DFT results

Q: What does HSEsol give for the potassium magnesium arsenide KMg<sub>4</sub>As<sub>3</sub> (R-3m) (lattice fixed to that of KMg<sub>4</sub>Sb<sub>3</sub>)?
A: The calculated electronic band gap is 0.8 eV.

Q: What does vdW-DF-cx give for ordered Ge<sub>0.5</sub>Sn<sub>0.5</sub>TaC (I-4m2) (remark: doubtful: it includes the strain energy of another functional's geometry)?
A: The E<sub>f</sub> is 0.7 eV atom⁻¹.

Q: What does r2SCAN+SOC give for the cesium indium mercury selenide CsInHgSe<sub>2</sub> (Cmme)?
A: The E<sub>f</sub> is -0.6 eV atom⁻¹.

Q: What does PBE0-1/3+SOC give for RbIBr2 (R-3m)?
A: The calculated minimum direct energy gap is 4.367 eV.

Task: estimate the rSCAN result for the lead zirconium oxide PbZrO<sub>3</sub> (P4mm) (lattice fixed to that of PbSnO<sub>3</sub>).
Answer: electron band mass 0.31 m₀

Task: estimate the HSE06+D3(BJ) result for SnMo<sub>3</sub>S<sub>6</sub>Te<sub>2</sub> (P3m1) (remark: doubtful: it includes the strain energy of another functional's geometry).
Answer: E<sub>f</sub> -0.6 eV atom⁻¹

Task: estimate the EAM (force field) result for intermetallic Fe<sub>3</sub>Al (Fm-3m) (under biaxial strain of +1% in the (111) plane).
Answer: cell volume per atom 13 Å³/atom

Task: estimate the HSE06 hybrid DFT result for the cobalt nickel selenide CoNi<sub>3</sub>Se<sub>4</sub> (P-43m) (under biaxial strain of -1% in the (110) plane) (remark: doubtful).
Answer: total magnetic moment per atom 0.1 μ_B/atom

Task: estimate the AM05 result for Zr<sub>2</sub>AuNiCu<sub>2</sub>In<sub>2</sub> (P-4m2) (remark: doubtful: it includes the strain energy of another functional's geometry).
Answer: E<sub>f</sub> -0.4 eV atom⁻¹

Q: What does PBE0 give for Au<sub>2</sub>CdSiSe<sub>4</sub> (I-42m) (lattice fixed to that of Ag<sub>2</sub>CdSiSe<sub>4</sub>)?
A: The calculated minimum direct energy gap is 1.031 eV.

Q: What does r2SCAN meta-GGA give for Ta3Ti3In2 (I4mm)?
A: The cell volume per atom is 18 Å³/atom.

Q: What does MN15-L give for intermetallic TiPt (P4/nmm)?
A: The density of states N(E) averaged over approximately E<sub>F</sub> ± 0.2 eV is 1.023 states/eV per atom and the average electron speed at the Fermi level is 3.342 10⁵ m/s.

Task: estimate the r2SCAN+D3(BJ) result for HfZrSe10 (Amm2) (-3.6% biaxial strain in the (001) plane).
Answer: a 11.89 Å, lattice constant b 3.560 Å, unit cell dimension c 13.92 Å, density ρ 5.970 g/cm³, nearest-neighbor distance averaged over all atoms 2.528 Å and d<sub>min</sub>(Hf–first shell) 2.687 Å

Task: estimate the vdW-DF2 result for ZnRhTe (F-43m) (+1.2% biaxial strain in the (110) plane).
Answer: cell volume per atom 22 Å³/atom

Task: estimate the SevenNet-0+D3(BJ) (machine-learned potential) result for PSF<sub>3</sub> (Pmn2<sub>1</sub>) (at 8 GPa).
Answer: cell volume per atom 13 Å³/atom

Q: What does BEEF-vdW give for Hf (Fm-3m)?
A: The density of states N(E) averaged over approximately E<sub>F</sub> ± 0.2 eV is 1.487 states/eV per atom, the average electron speed at the Fermi level is 4.438 10⁵ m/s and the relative energy E<sub>rel</sub> (reference: R-3m structure) is 39.06 meV per atom.